SnGeSi (Cm) by PBE → lattice constant a 13.92 Å, lattice constant b 4.208 Å, lattice constant c 5.959 Å, density 4.613 g/cm³, mean distance to the nearest neighbour 2.481 Å, β of the conventional cell 115.2 °
Bi2 Hg1 Sr2 (Ibam, no. 72) by MACE-MPA-0 (machine-learned potential) → bulk modulus 31 GPa
B4 N3 P1 (P-43m, no. 215) by r²SCAN → volume 7 Å³/atom
Mo1 S4 Ta1 (Pm, no. 6), two-dimensional crystal, 2 layers by PBE+D3(BJ) → density of states within about 0.2 eV of the Fermi level 0.464 states/eV per atom
O4 Ti1 V1 (P21/m, no. 11) by PBE → mean distance from Ti to its 5 nearest neighbours 1.913 Å
ordered Al0.5Ga0.5P (P-4m2, no. 115), Cd_Al defect, 1 in 8 by PBE → lattice constant a 3.911 Å, lattice constant c 5.531 Å, mean distance from the doped site to its 4 nearest neighbours 2.525 Å, change in volume per atom 1.270 %
RbPb2PBr2 (P-6m2), Ge substituting for P, 1 in 4 by HSE06 (remark: doubtful) → net spin moment of the cell 0.500 μB, largest spin moment on one atom 0.120 μB
Ag1 Cl6 Cs2 Y1 (Fm-3m, no. 225), Cu_Ag defect, 1 in 4 by PBEsol → lattice constant a 10.56 Å, mean distance from the doped site to its 6 nearest neighbours 2.902 Å, change in volume per atom -0.109 %
ordered Mg0.5Cd0.5Te (I-42d, no. 122), (110)-oriented surface, 9.1 Å film by r²SCAN (remark: doubtful: it includes the strain energy of another functional's geometry) → surface energy 0.3 J/m2
Hf2TaNbC4 (P2/m), neutral Ta-on-Nb antisite, 32-atom cell, from the pure elements by MACE-MPA-0 (machine-learned potential) → formation energy -0.3 eV
C1 In2 Te1 (R3m, no. 160), (11-20)-oriented surface, 6.0 Å film by PBE → ionization potential 4.6 eV
Cu1 S2 Zn1 (P3m1, no. 156), under +2% of biaxial strain in the (0001) plane by RPBE → density of states within about 0.4 eV of the Fermi level 0.520 states/eV per atom